Ga2AlN3 (No. 44), free holes / HSE06 + SOC / S (600 K, doping 1e+18 cm⁻³) 734 uV/K / S (600 K, doping 1e+19 cm⁻³) 536 uV/K / S (600 K, doping 1e+20 cm⁻³) 342 uV/K / S (600 K, doping 1e+21 cm⁻³) 164 uV/K
rhombohedral CaC6 / r2SCAN / cell volume per atom 10.3 Å3/atom
CdZnSn2As4 (I-4) / r²SCAN + SOC (remark: The undoped crystal's own electrons and holes change the coefficient by 10 μV/K or more up to 10¹⁸ per cm³ at 300 K, up to 10¹⁹ at 600 K and up to 10²⁰ at 900 K, and the second set's often at heavier doping and lower temperature too. Those values, of which some even have their sign reversed, hang on the gap, and on giving electrons and holes the same relaxation time. r2SCAN usually makes a gap too narrow. HSE06 gives these bands a gap of 0.45 eV) / intrinsic σ/τ along the a axis at 300 K 0.17 ×10¹⁸ per Ω m s / intrinsic σ/τ along the a axis at 600 K 0.70 ×10¹⁸ per Ω m s / intrinsic σ/τ along the a axis at 900 K 1.5 ×10¹⁸ per Ω m s / σ_c/τ (undoped, 300 K) 0.17 ×10¹⁸ per Ω m s / σ_c/τ (undoped, 600 K) 0.68 ×10¹⁸ per Ω m s / σ_c/τ (undoped, 900 K) 1.5 ×10¹⁸ per Ω m s
In3(PO4)2 (No. 220) / r2SCAN / per-axis rms displacement of In atoms from equilibrium at 298 K 0.144 Å / per-axis rms displacement of P atoms from equilibrium at 298 K 0.086 Å / per-axis rms displacement of O atoms from equilibrium at 298 K 0.122 Å